Calculated properties

compound  symmetry  system  method  remark  result
YV2Ge2  I4/mmm, tetragonal  -  PET-OMat-S (machine-learned potential)  without LO-TO splitting  highest-frequency Γ mode without LO–TO splitting 289 1/cm
Mg4Cu4As3P  I4mm  -  DFT-HSE06  -  mixing enthalpy with respect to P4/nmm MgCuAs and P4/nmm MgCuP 3.454 meV atom⁻¹
Ta4Al  I4/m, tetragonal  -  DFT-HSE06  -  calculated band gap 0.00 eV
CaAlSbO  P63mc  -  SOGGA11  -  min. optical phonon freq. at Γ (imag. as negative) 48.22 1/cm
Zr6WPt  I4/mmm, tetragonal  at 4.5 gigapascals  DFT-PBEsol  without LO-TO splitting  highest-frequency Γ mode without LO–TO splitting 209 1/cm
Ba2SrH3O3Br3  R3, rhombohedral  uniaxial strain ε = +1% along [11-20]  DFT-PBEsol  -  atomic volume 20.5 Å³ per atom
Sn2HfTe6  C2/m, monoclinic  -  rev-vdW-DF2  without LO-TO splitting  highest-frequency Γ mode without LO–TO splitting 162 1/cm
Ti4W  R-3m, rhombohedral  -  DFT-HSE06  -  calculated band gap 0.00 eV
Au2CdZn3AlGaS8  P1, triclinic  -  BLYP+D3  -  atomic volume 21.0 Å³ per atom
MgSiSb2  Cm  -  optB88-vdW  doubtful: it includes the strain energy of another functional's geometry  ΔEf -0.02 eV per atom
InAlGaP2Sb  Cm  -  DFT-r2SCAN  -  D_calc 4.388 g/cm³; average nearest-neighbour interatomic distance 2.465 Å; unit-cell edge length a 18.06 Å; b lattice parameter 4.120 Å; unit cell dimension c 8.280 Å; cell angle beta (conventional cell) 103.9 degrees
LiO8  P-1, triclinic  -  r2SCAN+D3(BJ)  -  ΔEf -0.23 eV per atom
Y4AgIn  P4/mmm  -  WC  -  density of states within about 0.2 eV of the Fermi energy 1.328 states/eV per atom
BaLaMg2  P4/mmm, tetragonal  -  DFT-r2SCAN  -  Debye temperature from elastic wave velocities 198.0 K
NbW4Mo  C2/m, monoclinic  at 4 gigapascals  DFT-r2SCAN  -  density of states within about 0.2 eV of the Fermi energy 0.373 states/eV per atom
YGeTe  P4/nmm, tetragonal  -  DFT (LDA)  -  calculated band gap 0.00 eV